Q: What does HSE06 hybrid DFT give for the iron–lithium complex (Fe(Ga)–Li(i)) in wurtzite GaN (charge +1, spin 5/2, about Cs symmetry, nucleus: Ga with 4 N at 1.94 to 1.95 Å, 3.19 Å from the atom with the most spin)?
A: The C_Q(⁶⁹Ga) is -1.34 MHz, the asymmetry parameter of the electric-field-gradient (EFG) tensor is 0.26, the spin density integrated over the atom's Voronoi cell is 0.009 electrons, the PAW-sphere s spin population of the atom is 0.001 electrons, the integrated p spin density inside the atomic PAW sphere is 0.006 electrons and the d-orbital spin population in the atom's PAW sphere is 0.003 electrons.